DFT results

Task: estimate the r2SCAN molecular dynamics result for one impact of a neutral 25 eV Ne atom on p(2×2) asymmetric-dimer model of clean Si(100) (normal impact, in-plane distance from the aim point 1.79 Å for outermost-layer Si and 0.84 Å for Si at depth 1.4 Å, sample at 0 K, depths referenced to the topmost host atom, negative outward) (remark: one trajectory, not a mean).
Answer: instantaneous slab kinetic energy (t = 0.8 fs) 0.00 eV, instantaneous slab kinetic energy (t = 5.1 fs) 0.00 eV, instantaneous slab kinetic energy (t = 9.3 fs) 0.01 eV, instantaneous slab kinetic energy (t = 13.6 fs) 0.05 eV, instantaneous slab kinetic energy (t = 18.1 fs) 0.28 eV and instantaneous slab kinetic energy (t = 22.9 fs) 1.25 eV

Q: What does r2SCAN molecular dynamics give for one impact of a neutral 50 eV Ar atom on bare α-quartz SiO2(0001), closed by siloxane bridges (incident along the normal, aimed at a point 0.1 Å from the highest Si atom, on a line that passes 1.57 Å from O at the top and 1.51 Å from O 0.1 Å below the top, slab at 0 K, depths below the host's highest atom, negative above it) (remark: one trajectory, not a mean)?
A: The instantaneous slab kinetic energy (t = 0.8 fs) is 0.00 eV, the instantaneous slab kinetic energy (t = 5 fs) is 0.00 eV, the instantaneous slab kinetic energy (t = 9.2 fs) is 0.01 eV, the instantaneous slab kinetic energy (t = 13.6 fs) is 0.41 eV, the instantaneous slab kinetic energy (t = 18.9 fs) is 10.68 eV and the instantaneous slab kinetic energy (t = 20.1 fs) is 16.86 eV.

Task: estimate the r2SCAN molecular dynamics result for one impact of a neutral 25 eV Ar atom on β-Si3N4(0001) with 6.0 NH2 and 6.0 NH per nm², after adding 2.7 HCl per nm² (incident along the normal, aimed at a point 0.1 Å from the highest Si atom, on a line that passes 1.66 Å from H 4.3 Å above the top and 1.73 Å from N 3.3 Å above the top, slab at 0 K, depths below the host's highest atom, negative above it) (remark: the total energy wasn't well conserved; one trajectory, not a mean).
Answer: instantaneous slab kinetic energy (t = 37.7 fs) 2.22 eV, instantaneous slab kinetic energy (t = 44.3 fs) 1.76 eV, instantaneous slab kinetic energy (t = 54.4 fs) 5.69 eV, instantaneous slab kinetic energy (t = 71.3 fs) 10.62 eV, instantaneous slab kinetic energy (t = 137.3 fs) 9.01 eV and instantaneous slab kinetic energy (t = 242 fs) 6.81 eV

Q: What does r2SCAN molecular dynamics give for one impact of a neutral 25 eV Ar atom on Cl-covered GaN(0001), θ = 0.75 per top Ga atom (normal-incidence trajectory aimed 0.1 Å off the highest atom (Cl), 0.13 Å from Cl at height 2.1 Å above the top and 0.40 Å from top-level Ga, slab at 0 K, depths from the highest host atom, positive downward) (remark: the total energy wasn't well conserved; one trajectory, not a mean)?
A: The instantaneous slab kinetic energy (t = 1.2 fs) is 0.00 eV, the instantaneous slab kinetic energy (t = 7.1 fs) is 0.00 eV, the instantaneous slab kinetic energy (t = 13 fs) is 0.01 eV, the instantaneous slab kinetic energy (t = 19.4 fs) is 0.72 eV, the instantaneous slab kinetic energy (t = 24.2 fs) is 4.75 eV and the instantaneous slab kinetic energy (t = 38.4 fs) is 15.60 eV.